Simulation summary

Compound  Symmetry  Case  Method  ε⊥ (normal to the (0001) plane) [%]
Al₃Sc₂Y₂N₇  R-3m, rhombohedral  +2.4% isotropic strain within the (0001) plane  DFT (PBE)  -0.937
WNbSe₃Te  P3m1, trigonal  +1.5% isotropic strain within the (0001) plane  PBE+D3(BJ)  -0.609
NbW₃S₈  P-6m2, hexagonal  +3% isotropic strain within the (0001) plane  PBE+D3(BJ)  -0.795
GaInSb₂  P3m1, trigonal  +1% isotropic strain within the (0001) plane  DFT (PBEsol)  -0.497
MnNi  R-3m, rhombohedral  +3% isotropic strain within the (0001) plane  DFT (LDA)  -1.564
SiGe  P-3m1  +1.2% biaxial strain in the (0001) plane  DFT (PBEsol)  -0.370
WNbTaC₃  P3m1, trigonal  -1.5% isotropic strain within the (0001) plane  DFT (r2SCAN)  1.295
Ru2Rh3Co3  P3m1  +2% biaxial strain in the (0001) plane  DFT (PBEsol)  -1.164
MgGeN₂ (magnesium germanium nitride)  P3m1, trigonal  +2% isotropic strain within the (0001) plane  DFT (PBEsol)  -0.980
Ca3Mg3Gd2  R-3m  -1.2% biaxial strain in the (0001) plane  DFT (PBEsol)  0.419
ZrHfN₂  P-6m2, hexagonal  -3% isotropic strain within the (0001) plane  DFT (PBEsol)  1.680
La3YO6  P3m1  -0.5% biaxial strain in the (0001) plane  DFT (PBE)  0.616
NbTaN₂  P-6m2, hexagonal  -1% isotropic strain within the (0001) plane  DFT (PBE)  0.516
Fe₃InO₆  R3, rhombohedral  -1.5% isotropic strain within the (0001) plane  DFT (PBEsol)  1.589
Pb₃C₂Ge  P3m1, trigonal  +1.5% isotropic strain within the (0001) plane  DFT (PBE)  -0.909
ScGe₂SbTe₅  P3m1, trigonal  -2% isotropic strain within the (0001) plane  rev-vdW-DF2  1.585